Calculated properties

| compound | space group | case | functional | remark | result | measured |
|---|---|---|---|---|---|---|
| PbAl2HfO6 (lead aluminum hafnium oxide) | P-3m1 | (11-20) facet, 5.2 Å slab | PBE | - | surface energy 0.57 J/m^2 | - |
| KMnFeAs2 | Cmme | (110) surface, 9.7 Å film | PBEsol | - | mean distance to the closest neighbouring atom 2.500 Å; distance between the top and bottom atomic planes of the slab 9.024 Å; minimum nearest-neighbour distance 2.236 Å | - |
| (11-20) TaSi3C2Ge2 surface | P3m1 | 6.7 Å slab | PBEsol | - | mean distance to the closest neighbouring atom 2.025 Å; distance between the top and bottom atomic planes of the slab 6.800 Å; minimum nearest-neighbour distance 1.812 Å | - |
| SnO2 | P3221 | (0001) surface, 10.4 Å film | r²SCAN+rVV10 | - | electron affinity χ 5.29 eV | SnO2 (P42/mnm): electron affinity 4.8 eV |
| NbMoS2Se2 | P-6m2 | neutral S antisite on the Se site, 24-atom supercell, elemental reference states | PET-OMAD-S (machine-learned potential) | doubtful: it includes the strain energy of another functional's geometry | energy of formation -0.33 eV | - |
| NaLi3Nb4O12 | C2 | - | r2SCAN | - | maximum zone-centre vibrational frequency of the computational cell 828.8 1/cm | - |
| (101) TlSe-type thallium indium diselenide surface | - | 7.8 Å slab | PBEsol | - | calculated energy band gap 1.28 eV | bulk TlInSe2 (I4/mcm): band gap 1.21 eV (single crystal, indirect) |
| TiOF | R-3m | (0001) surface, 5.8 Å film | PBEsol | - | net spin moment 0.33 μB per atom | - |
| Ga4SbP3 | P-43m | - | PBE+D3 | - | polycrystalline transverse sound velocity 3.124 km s⁻¹; θD^el 364.0 K | - |
| bismuth oxysulfide (Bi2O2S) | I4/mmm | (100) facet, 5.7 Å slab | MACE-MPA-0 (machine-learned potential) | - | surface energy 0.76 J/m^2 | - |
| Ga2TeSe | P63mc | atomically thin sheet, 3-layer-thick film | HSE06@PBE | doubtful | ionization potential 4.83 eV | - |
| VRuN (vanadium ruthenium nitride) | I-4m2 | (100) facet, 4.0 Å slab | r2SCAN | - | work function φ 4.22 eV | - |
| Sr4Pt3AuAs4 (strontium platinum gold arsenide) | P63/mmc | - | PBE | - | mass density 8.072 g/cc; mean distance to the closest neighbouring atom 2.780 Å; a 8.682 Å; unit-cell parameter c 9.028 Å; mean separation ⟨d⟩ between platinum and its 3 closest neighbors 2.482 Å; mean separation ⟨d⟩ between gold and its 3 closest neighbors 2.582 Å | - |
| Ni2In3 intermetallic | P-3m1 | (0001) facet, 10.7 Å slab | PBE | - | average DOS within approximately ±0.2 eV of the Fermi level 0.530 states/eV per atom | - |
| Co2PtAl intermetallic | Pmmm | (110) facet, 4.3 Å slab | PBEsol | - | work function φ 5.02 eV | - |
| Ga2ScAlO6 (gallium scandium aluminum oxide) | P1 | - | PBE | doubtful: it includes the strain energy of another functional's geometry | mixing energy relative to GaAlO3 and GaScO3 in the Cm structure 3.891 meV atom⁻¹ | - |
| ZrCuSiAs | P4/nmm | neutral Cu vacancy, 32-atom supercell, elemental reference states | optB86b-vdW | doubtful: it includes the strain energy of another functional's geometry | energy of formation 0.12 eV | - |
| InGaO3 (indium gallium oxide) | R-3 | (0001) facet, 14.0 Å slab | HSE06@PBE | - | ionization potential 7.34 eV | - |
| MoW2S6 (molybdenum tungsten sulfide) | Cm | - | r²SCAN+D3(BJ) | - | mean atomic volume 17.9 Å3/atom | - |
| cadmium(II) oxide (CdO) | Fm-3m | (001) facet, 9.4 Å slab | r²SCAN+rVV10 | - | electron affinity χ 4.72 eV | - |
| BiSbSeTe2 | - | neutral Te antisite on the Sb site in a sheet, 20-atom host supercell | PBEsol | doubtful | total spin magnetic moment of the cell 0.333 μ_B; largest atomic spin magnetic moment 0.087 μ_B | - |
| (11-20) CdHgSeTe surface | R3m | 8.9 Å slab | RPBE | doubtful: it includes the strain energy of another functional's geometry | surface energy 0.09 J/m^2 | - |
| rock-salt hafnium mononitride | Fm-3m | - | r2SCAN | - | K0 284 GPa | bulk modulus 260 GPa |
| ZrTiO4 | P2/c | - | PBE | - | mean separation ⟨d⟩ between zirconium and its 6 closest neighbors 2.095 Å | - |
| (11-20) Ge3C surface | R3m | 7.2 Å slab | r2SCAN | doubtful: the gap is so narrow that the bands may be crossed or inverted | calculated lowest direct band-gap energy E_dir 0.262 eV | - |
| (10-10) wurtzite cadmium sulphide surface | P63mc | 14.6 Å slab | revPBE | doubtful: it includes the strain energy of another functional's geometry | surface energy 0.33 J/m^2 | - |
| NbW2S6 | - | Cl substituting for S (next to 1 Nb and 2 W) in a sheet, 1 in 30 | r2SCAN | - | a 3.250 Å; lattice parameter b 16.89 Å; distance between the outermost atomic planes 3.197 Å; average distance from the impurity site to the 3 nearest atoms 2.523 Å; per-atom area change ΔA/A0 -0.140 % | - |
| Zr5CuPb3 intermetallic | P63/mcm | Au on the Cu site, 1 of 4 replaced | PBEsol | - | average DOS within approximately ±0.4 eV of the Fermi level 0.789 states/eV per atom | - |
| Sc4InN5 | C2/m | (100) surface, 4.6 Å film | LDA | doubtful: it includes the strain energy of another functional's geometry | surface energy 3.53 J/m^2 | - |
| OsFeSb3As | Pm | - | r2SCAN | - | average DOS within approximately ±0.4 eV of the Fermi level 0.261 states/eV per atom | - |
| Ca6AuMg | C2/m | (100) surface, 17.7 Å film | PBE | - | mean distance to the closest neighbouring atom 3.052 Å; distance between the top and bottom atomic planes of the slab 16.61 Å; minimum nearest-neighbour distance 2.752 Å | - |
| Na5InSe4 (sodium indium selenide) | P21/m | - | PBE | - | electron effective mass m* 0.21 mₑ | - |